[DFT (LDA)] ordered Sn₀.₁₂₅Si₀.₃₇₅Ge₀.₅ [No. 215], neutral Va_Ge, 32 atoms per supercell: mean outward relaxation of the nearest neighbours around the defect = -0.432 Å, displacement d_max of the most displaced host atom = 1.480 Å
[DFT-PBE] ScTaO₄ (scandium tantalate) [No. 65], neutral Va_O (next to 2 Sc and 1 Ta), 24 atoms per supercell: mean outward relaxation of the nearest neighbours around the defect = 0.060 Å, displacement d_max of the most displaced host atom = 0.158 Å
[DFT-PBE] Co3Ni3P4 [Pmm2], neutral P vacancy (next to 4 Co and 3 Ni), 30-atom cell: mean outward relaxation of the nearest neighbours around the defect = 0.077 Å, displacement d_max of the most displaced host atom = 0.242 Å
[DFT-PBE] TiO2 [C2221], neutral Ti vacancy, 36-atom cell: mean outward relaxation of the nearest neighbours around the defect = -0.154 Å, displacement d_max of the most displaced host atom = 1.231 Å
[DFT-PBEsol] SnSi₂O₆ [No. 5], neutral Va_Sn, 36 atoms per supercell: mean outward relaxation of the nearest neighbours around the defect = 0.033 Å, displacement d_max of the most displaced host atom = 0.262 Å
[DFT-PBEsol] Ti-Cu-Al compound Ti₂CuAl [No. 47], neutral Cu_Al, 32 atoms per supercell: mean outward relaxation of the nearest neighbours around the defect = -0.021 Å, displacement d_max of the most displaced host atom = 0.034 Å
[DFT-PBEsol] Hf₂ZrCN₂ [No. 156], neutral Va_Zr, 24 atoms per supercell: mean outward relaxation of the nearest neighbours around the defect = 0.083 Å, displacement d_max of the most displaced host atom = 0.107 Å
[DFT-PBE] GeSiCSn [No. 156], neutral Va_Sn, 36 atoms per supercell: mean outward relaxation of the nearest neighbours around the defect = 0.346 Å, displacement d_max of the most displaced host atom = 0.450 Å
[DFT-PBE] ilmenite-type zinc metastannate, neutral Va_Zn, 40 atoms per supercell: mean outward relaxation of the nearest neighbours around the defect = 0.128 Å, displacement d_max of the most displaced host atom = 0.175 Å
[DFT-PBE] L10 FePt [P4/mmm], neutral Fe-on-Pt antisite, under +1.6% of biaxial strain in the (001) plane, 32-atom cell: mean outward relaxation of the nearest neighbours around the defect = -0.026 Å, displacement d_max of the most displaced host atom = 0.037 Å
[DFT-PBE] cubic strontium titanate [No. 221], neutral Sr_Ti, 40 atoms per supercell: mean outward relaxation of the nearest neighbours around the defect = 0.175 Å, displacement d_max of the most displaced host atom = 0.175 Å
[rev-vdW-DF2] SnPtTe₄ (tin platinum telluride) [No. 10], neutral Pt_Sn, 24 atoms per supercell: mean outward relaxation of the nearest neighbours around the defect = -0.248 Å, displacement d_max of the most displaced host atom = 0.264 Å